Calculated properties

With r2SCAN meta-GGA, we obtain for Ga₄InMg₂ [Imm2, #44] a V/N of 19.9 A^3/atom. Calculations on HfMo2O8 [P213] with r2SCAN+rVV10 yield a V/N of 17.3 A^3/atom. With r2SCAN meta-GGA, we obtain for HgPt₂Sb [Pbcm, #57] a V/N of 20.6 A^3/atom. Calculations on Lu2GeO5 [Pnnm] with r2SCANh yield a V/N of 16.1 A^3/atom.